{"compound": "tetragonal Al4As2NSb", "space_group": "I-4, No. 82", "method": "rev-vdW-DF2", "remark": "doubtful: it includes the strain energy of another functional's geometry", "ΔE_f [eV per atom]": -0.49}